- delafossite CoPdO2 (R-3m): r2SCAN volumetric mass density 8.01 g/cc, decomposition energy (negative if stable) -79 meV per atom, energy of cohesion 4.70 eV/atom, total density of states (TDOS) at E$_F$ 0.12 per eV per atom
- ZnSi$_2$S$_5$ (#21): GW (G0W0@r2SCAN) calculated band gap E$_g$ 4.49 eV